Simulation summary

According to r²SCAN, Ga₃Al₂P₃Sb₂ [Cm, No. 8] has an a of 6.991 Å, a unit-cell edge length b of 20.34 Å and a unit-cell edge length c of 4.051 Å.

At the r²SCAN level, a nickel-on-gold substitution (4-fold site) in BaAu₃Ge [C2/m, No. 12] (1 out of 18) shows an a of 9.118 Å, a unit-cell edge length b of 9.186 Å, a unit-cell edge length c of 5.538 Å, an avg. dopant–NN distance (4 neighbors) of 2.579 Å and a relative variation of the volume per atom of -1.332 %.

At the GW (G0W0@r2SCAN) level, Li4Al2GaBSe8 [C2] shows a theoretical band-gap energy of 4.13 eV.

According to HSE06, a (110) slab of Cu₅Al₄ [I4/mmm, No. 139] (thickness t = 22.2 Å) has a work function of 4.49 eV.

According to BEEF-vdW, a neutral Sn vacancy (site 1 of 3) in Ni2InSn [Pmm2] (24-atom cell, from the pure elements) (remark: doubtful: it includes the strain energy of another functional's geometry) has a defect formation enthalpy ΔHf of 2.08 eV.

At the r²SCAN level, a selenium-on-sulfur substitution in Nb₂SC MAX phase (1 out of 8) shows an a of 3.331 Å, a unit-cell edge length c of 11.59 Å, an avg. dopant–NN distance (6 neighbors) of 2.692 Å and a relative variation of the volume per atom of 0.891 %.

At the SevenNet-l3i5 (machine-learned potential) level, Sc₂AsPO₈ [Amm2, No. 38] shows a shear sound speed (polycrystalline) of 3.734 km s⁻¹ and a Debye temperature ΘD from the average sound velocity of 527.5 K.

According to PBEsol, a (0001) slab of CoNi₂Al₂ [R3̄m, No. 166] (thickness t = 9.7 Å) has a surface energy γ of 1.93 J m⁻².

At the AM05 level, a neutral scandium-on-silver antisite in ScAgZn₂ [Fm3̄m, No. 225] (cell size N_atoms = 32) shows a near-Fermi-level density of states (DOS, window half-width ≈ 0.4 eV) of 0.439 states/eV per atom.

According to HSE06, the (11-20) surface of MgHfAs2 [R-3m] (5.7 Å film) has a work function of 4.38 eV.

At the r²SCAN level, an aluminum-on-silicon substitution in Ba₃Ga₂Si₂ [C2/m, No. 12] (1 out of 10) shows an a of 6.650 Å, a unit-cell edge length b of 19.90 Å, a unit-cell edge length c of 4.289 Å, an avg. dopant–NN distance (2 neighbors) of 2.578 Å and a relative variation of the volume per atom of 1.294 %.

At the r2SCAN+SOC level, HfSnS2 [R-3m] shows a near-Fermi-level density of states (DOS, window half-width ≈ 0.2 eV) of 0.450 states/eV per atom and a mean magnitude of the group velocity on the Fermi surface of 6.789 10⁵ m/s.

According to PBEsol+DMFT, a (110) slab of TiNiCuAl [F4̄3m, No. 216] (thickness t = 6.2 Å) has a theoretical band-gap energy of 0.00 eV.

At the r²SCAN level, a rhodium-on-germanium substitution in cubic indium germanate (1 out of 8) shows an a of 9.767 Å, an avg. dopant–NN distance (6 neighbors) of 1.963 Å and a relative variation of the volume per atom of 0.894 %.

According to PET-MAD-S 1.6 (machine-learned potential), K4NaAt5 [R-3m] has an incompressibility of 11 GPa.

According to HSE06, Li₄Tl₂ICl₅ [I4̄2m, No. 121] has an E_f of -1.54 eV/atom.